LiAgO (lithium silver oxide) in F-43m by r²SCAN => mixing energy relative to Li2O and Ag2O in the Fm-3m structure 219.4 meV per atom